Calculated properties

* SrCaAlGeO6 (F-43m), (210) surface: r²SCAN+rVV10 surface energy 1.51 J/m2
* Be2InGa3Sn2As8 (P-4, #81), (102) surface plane: r²SCAN surface energy 0.75 J/m2
* Mn2NiBe (P4/nmm, #129), (112) surface plane: r²SCAN surface energy 1.89 J/m2
* VMn2Co3Ge2Si (Amm2, #38), (131) surface plane: r²SCAN surface energy 1.74 J/m2
* HfZrOsPdSb2 (R3m, #160), (0001) surface plane: PBEsol (remark: may be polar) surface energy 1.73 J/m2
* Ta4CN3 (P-6m2, #187), (11-20) surface plane: r²SCAN surface energy 2.88 J/m2
* RbPbAt3 (R3c, #161), (10-14) surface plane: r²SCAN+rVV10 surface energy 0.18 J/m2
* Be2Mn2Al3Ir5Se16 (P2/m, #10), (100) surface plane: r²SCAN (remark: may be polar) surface energy 0.79 J/m2
* WMo2Tc (Fm-3m, #225), (311) surface plane: r²SCAN surface energy 3.25 J/m2
* potassium metaborate (KBO2) (R-3c, #167), (01-12) surface plane: r²SCAN surface energy 0.32 J/m2
* Pd4Ag3Hg (Pmmm, #47), (111) surface plane: r²SCAN surface energy 1.27 J/m2
* Te2Se (C2, #5), (110) surface plane: r²SCAN surface energy 0.11 J/m2